Relaxed structures from a DFT study of interstitial Al at the Si core of the 90° Shockley partial in SiC (F-43m)

They can include metastable forms and reference structures, such as a clean host or a free molecule. Learned potentials proposed many of the starting structures, and made any amorphous part.

The defect in the dipole's cell (AlC288Si288, charge +2, net moment 1 μB), relaxed in r2SCAN:
577
Lattice="15.0888 -15.1411 0.0158 16.9147 15.1411 -0.0209 0 0 12.3218" pbc="T T T"
Si 17.446 -12.281 0.015
C 12.052 -10.415 0.012
Si 13.836 -9.782 0.01
C 8.443 -7.866 0.021
C 13.826 -7.884 0.007
Si 10.254 -7.26 0.01
Si 15.614 -7.257 0.006
C 15.653 -5.365 0.004
C 20.927 -5.383 0.004
Si 22.7 -4.788 0.021
Si 12.132 -4.717 0.005
Si 17.443 -4.735 0.002
C 22.753 -2.903 0.023
C 27.836 -2.92 0.008
C 12.231 -2.825 0.002
Si 2.812 -2.195 0.033
Si 14.078 -2.192 0.002
Si 9.081 -1.673 0.029
C 2.594 -0.308 0.037
C 14.311 -0.311 0
Si 0.788 0.324 0.008
Si 6.031 0.356 0.026
C 16.282 2.21 -0.004
C 27.263 2.159 0.007
Si 18.083 2.838 -0.006
Si 29.039 2.826 -0.005
Si 12.813 2.876 -0.004
C 12.855 4.746 0.003
C 18.148 4.727 0
C 23.548 4.685 0.031
Si 19.94 5.341 0.007
Si 25.349 5.324 0.007
Si 14.621 5.367 0.001
C 9.335 7.238 -0.005
C 14.624 7.245 0.005
C 19.946 7.236 0.004
Si 11.099 7.849 0.018
Si 16.385 7.879 0.001
Si 21.723 7.854 0.018
C 11.075 9.71 0.046
C 21.662 9.745 0.011
C 16.344 9.767 -0.003
Si 12.818 10.352 0.006
Si 18.099 10.402 -0.002
C 17.991 12.291 -0.007
Si 14.456 12.905 -0.015
Si 6.473 -4.747 0.12
Si 10.908 0.404 0.123
Si 23.543 2.752 0.066
Si 24.521 -2.326 0.17
C 25.055 -0.501 0.606
Si 8.773 0.571 1.219
C 26.586 -0.494 1.318
C 13.046 -12.936 1.548
C 14.735 -10.407 1.549
C 20.027 -10.37 1.529
Si 16.503 -9.772 1.548
C 16.492 -7.887 1.545
C 21.772 -7.882 1.536
Si 12.938 -7.259 1.549
Si 18.264 -7.252 1.543
Si 23.543 -7.294 1.548
C 18.296 -5.372 1.542
Si 20.071 -4.754 1.544
Si 9.374 -4.661 1.514
Si 14.79 -4.731 1.547
C 20.155 -2.871 1.538
C 14.899 -2.838 1.548
C 9.511 -2.75 1.507
Si 16.718 -2.204 1.539
C 22.175 -0.382 1.489
C 16.949 -0.319 1.525
Si 18.773 0.31 1.497
Si 30.161 0.311 1.514
C 3.253 2.228 1.534
C 13.649 2.217 1.538
C 18.964 2.198 1.527
C 8.436 2.356 1.475
Si 15.428 2.849 1.538
Si 20.797 2.8 1.534
Si 4.974 2.904 1.518
Si 10.206 2.943 1.52
C 15.49 4.733 1.541
C 20.844 4.707 1.544
C 26.242 4.671 1.54
C 10.218 4.788 1.533
Si 6.691 5.406 1.507
Si 11.986 5.377 1.542
Si 17.269 5.363 1.541
C 17.279 7.253 1.542
Si 13.739 7.868 1.547
Si 19.053 7.881 1.545
C 13.703 9.745 1.549
C 19.013 9.78 1.543
Si 15.446 10.391 1.539
C 15.352 12.277 1.528
Si 17.081 12.929 1.533
C 16.874 14.82 1.524
Si 14.806 -12.296 1.553
Si 11.132 -9.81 1.554
C 11.133 -7.889 1.551
Si 7.536 -7.241 1.57
C 12.979 -5.355 1.55
C 23.539 -5.448 1.557
C 7.538 -5.294 1.56
Si 25.287 -4.841 1.624
C 3.786 -2.815 1.569
Si 21.928 -2.274 1.553
Si 26.959 -2.331 1.556
Si 11.419 -2.152 1.56
Si 5.568 -2.144 1.58
C 5.322 -0.262 1.618
C 11.776 -0.303 1.597
Si 3.46 0.347 1.569
Si 13.519 0.334 1.559
Si 26.265 2.724 1.553
Si 22.649 5.32 1.572
C 11.983 7.238 1.555
C 22.66 7.249 1.553
Si 20.774 10.426 1.557
C 25.259 -2.998 1.714
C 24.384 2.108 1.657
Si 23.921 0.229 1.87
C 9.09 -0.267 2.897
Si 8.611 -2.098 3.022
C 29.269 -0.337 3.013
Si 21.346 0.266 3.018
Si 27.394 0.263 2.964
Si 7.566 2.966 3.026
C 7.573 4.81 3.045
C 15.709 -12.927 3.09
Si 17.457 -12.286 3.094
C 12.048 -10.423 3.09
C 17.392 -10.404 3.087
Si 13.834 -9.786 3.088
Si 19.146 -9.761 3.081
C 8.44 -7.882 3.099
C 13.826 -7.89 3.086
C 19.131 -7.891 3.081
Si 15.613 -7.26 3.085
Si 20.894 -7.273 3.079
Si 10.239 -7.236 3.087
C 15.654 -5.37 3.084
C 20.904 -5.418 3.083
C 10.261 -5.305 3.068
Si 22.669 -4.847 3.09
Si 12.098 -4.71 3.09
Si 17.442 -4.737 3.082
Si 6.638 -4.634 3.11
C 22.677 -3.021 3.088
C 17.548 -2.85 3.078
C 27.839 -2.906 3.104
C 12.212 -2.816 3.114
C 6.645 -2.672 3.083
Si 2.838 -2.197 3.1
Si 14.061 -2.192 3.097
Si 19.337 -2.225 3.076
C 2.612 -0.308 3.093
C 14.312 -0.311 3.109
C 19.554 -0.336 3.055
Si 0.808 0.324 3.074
Si 16.12 0.323 3.083
Si 10.876 0.355 3.085
C 11.015 2.237 3.057
C 16.289 2.21 3.075
C 21.661 2.156 3.097
C 27.239 2.164 3.066
C 5.817 2.35 3.07
Si 18.09 2.839 3.072
Si 29.027 2.816 3.062
Si 12.793 2.856 3.074
C 12.843 4.732 3.082
C 18.157 4.733 3.078
C 23.544 4.681 3.131
Si 25.349 5.323 3.089
Si 9.34 5.399 3.071
Si 14.615 5.361 3.081
Si 19.952 5.354 3.083
C 9.335 7.249 3.08
C 14.621 7.241 3.085
C 19.97 7.263 3.081
Si 11.103 7.845 3.1
Si 16.385 7.879 3.082
Si 21.76 7.901 3.09
C 11.085 9.696 3.128
C 16.345 9.767 3.08
C 21.751 9.83 3.08
Si 12.817 10.355 3.095
Si 18.101 10.404 3.081
C 18.005 12.294 3.072
Si 14.451 12.915 3.059
Si 6.004 0.503 3.22
Si 23.532 2.752 3.187
Si 24.356 -2.35 3.266
C 23.845 -0.514 3.73
Si 8.098 0.519 4.253
C 22.309 -0.503 4.404
C 26.729 -0.381 4.549
C 8.435 2.323 4.55
C 13.033 -12.939 4.624
Si 14.802 -12.302 4.629
C 14.732 -10.412 4.629
C 20.026 -10.365 4.631
Si 11.148 -9.786 4.63
Si 16.502 -9.777 4.627
C 11.141 -7.874 4.623
C 16.49 -7.891 4.625
C 21.774 -7.878 4.62
Si 12.941 -7.255 4.625
Si 18.261 -7.257 4.621
Si 23.544 -7.284 4.635
Si 7.538 -7.236 4.639
C 12.981 -5.359 4.621
C 18.292 -5.379 4.622
C 23.541 -5.431 4.643
C 7.548 -5.298 4.636
Si 20.065 -4.768 4.621
Si 9.367 -4.662 4.618
Si 14.79 -4.733 4.622
C 20.142 -2.895 4.619
C 3.799 -2.832 4.628
C 14.912 -2.846 4.624
C 9.409 -2.732 4.613
Si 21.911 -2.33 4.61
Si 26.951 -2.274 4.632
Si 11.319 -2.151 4.646
Si 16.721 -2.206 4.62
Si 5.562 -2.139 4.63
C 16.952 -0.32 4.618
Si 3.408 0.337 4.65
Si 13.453 0.342 4.641
Si 18.753 0.314 4.601
Si 30.142 0.308 4.572
C 3.248 2.227 4.624
C 13.64 2.22 4.617
C 18.953 2.205 4.615
Si 15.428 2.847 4.614
Si 20.777 2.817 4.621
Si 26.335 2.803 4.638
Si 4.97 2.911 4.622
Si 10.194 2.906 4.595
C 15.492 4.733 4.62
C 20.838 4.72 4.628
C 26.277 4.712 4.623
C 10.212 4.766 4.606
Si 6.693 5.408 4.595
Si 11.982 5.37 4.624
Si 17.272 5.363 4.619
C 11.982 7.233 4.637
C 17.283 7.254 4.62
C 22.661 7.261 4.633
Si 13.74 7.865 4.627
Si 19.06 7.884 4.622
C 13.706 9.739 4.628
C 19.026 9.78 4.617
Si 15.448 10.395 4.618
Si 20.799 10.422 4.617
C 15.357 12.285 4.605
Si 17.092 12.932 4.606
C 16.879 14.823 4.587
Si 25.296 -4.828 4.683
C 25.273 -2.977 4.739
C 5.157 -0.283 4.688
C 11.583 -0.27 4.687
C 24.555 2.141 4.742
Si 22.644 5.337 4.65
Si 24.985 0.256 4.955
C 7.825 -0.281 5.965
Si 21.52 0.257 6.047
C 10.277 -5.327 6.147
C 12.223 -2.827 6.149
Si 8.322 -2.125 6.069
C 19.645 -0.339 6.1
C 29.352 -0.34 6.127
Si 16.11 0.324 6.147
Si 27.56 0.262 6.083
C 21.693 2.158 6.137
C 5.871 2.255 6.147
C 11.075 2.349 6.149
Si 7.582 2.944 6.1
C 7.574 4.793 6.126
Si 9.341 5.39 6.145
C 18.02 12.298 6.149
Si 14.455 12.907 6.143
C 15.703 -12.928 6.172
Si 17.45 -12.284 6.173
C 12.052 -10.416 6.171
C 17.391 -10.4 6.169
Si 13.836 -9.783 6.17
Si 19.144 -9.743 6.163
C 8.443 -7.881 6.178
C 13.826 -7.888 6.166
C 19.136 -7.872 6.163
Si 15.614 -7.259 6.165
Si 20.905 -7.253 6.161
Si 10.244 -7.246 6.161
C 15.655 -5.368 6.162
C 20.928 -5.382 6.165
Si 22.7 -4.788 6.182
Si 6.59 -4.695 6.161
Si 12.107 -4.719 6.156
Si 17.444 -4.736 6.161
C 22.753 -2.903 6.184
C 27.835 -2.918 6.168
C 6.527 -2.802 6.182
C 17.555 -2.848 6.159
Si 2.859 -2.192 6.172
Si 14.066 -2.197 6.155
Si 19.351 -2.222 6.151
C 2.608 -0.309 6.197
C 14.309 -0.315 6.157
Si 0.797 0.322 6.167
Si 6.045 0.367 6.181
C 16.283 2.211 6.156
C 27.263 2.159 6.168
Si 18.085 2.842 6.154
Si 23.543 2.753 6.226
Si 29.038 2.827 6.155
Si 12.83 2.902 6.156
C 18.153 4.733 6.161
C 23.548 4.684 6.191
C 12.866 4.764 6.164
Si 25.349 5.325 6.165
Si 14.628 5.378 6.162
Si 19.947 5.352 6.165
C 9.336 7.241 6.156
C 14.631 7.254 6.166
C 19.962 7.254 6.165
Si 11.099 7.851 6.179
Si 16.392 7.886 6.161
Si 21.747 7.884 6.167
C 11.075 9.712 6.207
C 16.353 9.774 6.158
C 21.725 9.791 6.161
Si 12.817 10.354 6.166
Si 18.111 10.409 6.154
Si 24.521 -2.326 6.33
Si 10.93 0.508 6.285
C 25.054 -0.501 6.767
Si 8.828 0.536 7.301
C 26.585 -0.494 7.478
C 9.454 -2.733 7.567
C 22.175 -0.382 7.65
C 8.449 2.329 7.622
C 13.046 -12.935 7.708
Si 14.806 -12.296 7.711
C 14.735 -10.408 7.71
C 20.027 -10.369 7.692
Si 11.132 -9.811 7.711
Si 16.503 -9.772 7.708
C 11.134 -7.889 7.703
C 16.492 -7.887 7.705
C 21.772 -7.881 7.697
Si 12.94 -7.261 7.705
Si 18.264 -7.252 7.704
Si 23.543 -7.294 7.71
Si 7.541 -7.247 7.713
C 12.982 -5.357 7.699
C 18.297 -5.371 7.703
C 23.539 -5.448 7.719
C 7.553 -5.302 7.696
Si 20.072 -4.753 7.705
Si 9.38 -4.666 7.656
Si 14.793 -4.733 7.7
C 20.156 -2.87 7.699
C 3.813 -2.815 7.728
C 14.904 -2.84 7.699
Si 21.929 -2.274 7.714
Si 26.958 -2.331 7.716
Si 16.721 -2.204 7.694
Si 5.585 -2.134 7.725
Si 11.405 -2.14 7.665
C 11.775 -0.292 7.736
C 16.953 -0.318 7.681
Si 3.462 0.348 7.728
Si 13.527 0.335 7.71
Si 18.775 0.311 7.655
Si 30.161 0.311 7.672
C 3.255 2.228 7.697
C 13.654 2.222 7.697
C 18.966 2.2 7.687
Si 26.264 2.724 7.715
Si 20.798 2.802 7.693
Si 4.975 2.906 7.678
Si 15.434 2.852 7.698
Si 10.205 2.958 7.68
C 15.495 4.736 7.702
C 20.846 4.71 7.704
C 26.241 4.673 7.703
C 10.218 4.798 7.697
Si 22.651 5.322 7.728
Si 6.691 5.407 7.666
Si 11.989 5.383 7.703
Si 17.273 5.366 7.701
C 11.984 7.242 7.716
C 17.284 7.258 7.702
C 22.664 7.253 7.712
Si 13.741 7.872 7.707
Si 19.06 7.886 7.701
C 13.704 9.747 7.709
C 19.027 9.786 7.699
Si 15.447 10.393 7.696
Si 20.794 10.428 7.688
C 15.352 12.279 7.682
Si 17.082 12.93 7.68
C 16.874 14.821 7.679
Si 25.287 -4.84 7.785
C 5.334 -0.262 7.783
C 24.384 2.109 7.818
C 25.259 -2.997 7.875
Si 23.921 0.23 8.031
Si 8.77 -1.998 9.073
C 9.124 -0.217 9.053
Si 27.394 0.263 9.125
C 12.049 -10.423 9.25
C 17.391 -10.402 9.247
Si 13.834 -9.786 9.248
Si 19.145 -9.76 9.241
C 13.826 -7.889 9.246
C 19.131 -7.89 9.243
Si 10.251 -7.253 9.239
Si 15.614 -7.259 9.245
Si 20.894 -7.273 9.24
C 15.654 -5.368 9.242
C 20.904 -5.417 9.244
C 10.288 -5.312 9.209
Si 6.593 -4.709 9.181
Si 12.127 -4.709 9.235
Si 17.443 -4.736 9.242
C 22.677 -3.021 9.25
C 12.212 -2.811 9.236
C 17.548 -2.849 9.238
Si 2.804 -2.194 9.236
Si 14.077 -2.187 9.239
Si 19.338 -2.224 9.236
C 2.604 -0.306 9.249
C 19.554 -0.335 9.215
C 29.269 -0.336 9.172
Si 0.8 0.326 9.231
Si 16.13 0.325 9.239
Si 21.346 0.267 9.179
Si 10.916 0.38 9.237
C 11.024 2.249 9.215
C 16.292 2.212 9.236
C 27.239 2.164 9.227
C 5.819 2.347 9.23
Si 18.092 2.839 9.233
Si 29.027 2.816 9.222
Si 12.801 2.863 9.233
Si 7.572 2.962 9.168
C 12.846 4.737 9.242
C 18.158 4.733 9.239
C 7.574 4.806 9.2
Si 9.34 5.4 9.233
Si 14.617 5.363 9.241
Si 19.952 5.351 9.243
C 9.334 7.249 9.243
C 14.622 7.242 9.245
C 19.967 7.259 9.243
Si 16.385 7.878 9.241
Si 21.754 7.885 9.245
C 16.344 9.765 9.237
C 21.734 9.817 9.239
Si 18.098 10.402 9.233
C 17.987 12.291 9.218
Si 14.45 12.915 9.216
C 15.706 -12.926 9.251
Si 17.453 -12.282 9.253
C 8.44 -7.863 9.265
Si 22.669 -4.847 9.252
C 27.839 -2.906 9.263
C 6.62 -2.684 9.293
C 14.326 -0.308 9.259
C 21.662 2.157 9.257
Si 23.532 2.753 9.347
C 23.545 4.685 9.291
Si 25.349 5.322 9.252
Si 11.102 7.845 9.262
C 11.084 9.696 9.29
Si 12.817 10.356 9.255
Si 24.356 -2.35 9.427
Si 6.002 0.504 9.38
C 23.845 -0.514 9.892
Si 8.101 0.546 10.415
C 22.309 -0.503 10.565
C 9.484 -2.726 10.73
C 26.73 -0.381 10.71
Si 30.139 0.308 10.732
C 8.432 2.338 10.702
C 16.876 14.823 10.747
C 13.031 -12.939 10.785
Si 14.8 -12.301 10.79
C 14.731 -10.411 10.79
C 20.025 -10.367 10.791
Si 11.152 -9.789 10.792
Si 16.501 -9.775 10.788
C 11.144 -7.874 10.785
C 16.489 -7.889 10.786
C 21.774 -7.88 10.78
Si 12.946 -7.255 10.785
Si 18.261 -7.256 10.783
Si 23.544 -7.284 10.797
Si 7.54 -7.249 10.811
C 12.986 -5.354 10.78
C 18.291 -5.378 10.783
C 23.541 -5.431 10.805
C 7.547 -5.209 10.811
Si 20.065 -4.767 10.782
Si 25.296 -4.829 10.844
Si 9.492 -4.745 10.775
Si 14.797 -4.731 10.783
C 20.141 -2.894 10.78
C 3.691 -2.847 10.776
C 14.908 -2.841 10.781
Si 21.911 -2.33 10.772
Si 26.953 -2.275 10.794
Si 16.722 -2.203 10.779
Si 5.353 -2.101 10.833
Si 11.432 -2.127 10.792
C 5.125 -0.266 10.847
C 11.64 -0.261 10.818
C 16.953 -0.318 10.779
Si 18.755 0.315 10.762
Si 3.377 0.352 10.811
Si 13.483 0.351 10.794
C 3.242 2.234 10.784
C 13.644 2.223 10.777
C 18.954 2.205 10.777
Si 15.43 2.848 10.776
Si 20.779 2.816 10.782
Si 26.336 2.803 10.799
Si 4.97 2.911 10.782
Si 10.196 2.898 10.758
C 15.49 4.732 10.781
C 20.84 4.722 10.789
C 26.277 4.715 10.785
C 10.213 4.76 10.769
Si 22.646 5.333 10.813
Si 6.693 5.405 10.752
Si 11.98 5.367 10.785
Si 17.269 5.359 10.78
C 11.981 7.23 10.798
C 17.277 7.249 10.781
C 22.661 7.272 10.797
Si 13.738 7.863 10.787
Si 19.05 7.873 10.783
C 13.705 9.737 10.789
C 19.009 9.768 10.775
Si 15.445 10.392 10.777
Si 20.767 10.407 10.781
C 15.351 12.282 10.764
Si 17.082 12.931 10.764
C 25.274 -2.977 10.9
C 24.556 2.142 10.903
Al 7.574 -3.146 10.953
Si 24.986 0.255 11.116
C 7.825 -0.245 12.136
Si 21.52 0.257 12.209
Si 27.56 0.261 12.244
C 15.7 -12.927 12.333
C 17.39 -10.398 12.33
Si 19.144 -9.743 12.324
C 19.136 -7.872 12.323
Si 20.905 -7.254 12.321
C 10.298 -5.335 12.324
C 6.308 -2.855 12.315
C 17.551 -2.846 12.321
Si 19.348 -2.221 12.313
C 19.643 -0.338 12.262
C 29.353 -0.34 12.289
Si 16.111 0.324 12.312
C 5.869 2.248 12.305
C 21.693 2.158 12.299
C 11.049 2.29 12.309
Si 7.577 2.948 12.258
C 7.572 4.794 12.286
Si 9.341 5.386 12.306
